{"formula": "cubic Nb₃Tl", "sg": "Pm-3n, #223", "xc": "SevenNet-0 (machine-learned potential)", "enthalpy of formation [eV atom⁻¹]": 0.2}